Calculated properties

## KAg2PSe4 in I-42m, (100) surface, 3.4 Å film
r²SCAN+rVV10 results
electron affinity: 3.32 eV

## Pd2Cu2Sn in C2/m
r²SCAN results
shortest distance between two atoms: 2.531 Å

## Ta₄NbMo₂C₇ in Cm, monoclinic, W at the Mo position (W_Mo) (site 1 of 2), 1 in 6
r²SCAN results
substitution energy: 0.18 eV

## Pb₂STe in P-1, triclinic, neutral vacancy on the Pb sublattice (V_Pb) (next to 3 S and 3 Te), 32-atom cell, from the pure elements
PET-OMAD-S (machine-learned potential) results
formation energy: 1.39 eV

## AuAg₂Sn in P4/mmm, tetragonal, neutral vacancy on the Ag sublattice (V_Ag), 32-atom cell
mBEEF results
density of states within about 0.4 eV of the Fermi level: 0.315 states/eV per atom

## WMoCuAl₅ in P4/mmm, tetragonal
WC results
density of states within about 0.4 eV of the Fermi level: 0.190 states/eV per atom

## YbNi2P2 in I4/mmm, (100) surface, 7.7 Å film
HSE results
work function: 3.98 eV

## Ti4CoAg in P4/mmm
r²SCAN results
formation energy: -0.17 eV per atom

## AuAl8 in I4/mmm, (001) surface, 8.0 Å film
r²SCAN results
surface energy: 1.08 J/m²

## SrRuPF (100) surface in P4/nmm, tetragonal, 8.0 Å film
HISS results
remark: doubtful: it includes the strain energy of another functional's geometry
surface energy: 1.33 J/m²

## NiAgCu₄ (11-20) surface in P-3m1, trigonal, 7.8 Å film
HISS results
calculated band gap: 0.00 eV

## ZnGeO₃ ilmenite (10-11) surface, 16.5 Å film
r²SCAN results
ionization potential: 7.32 eV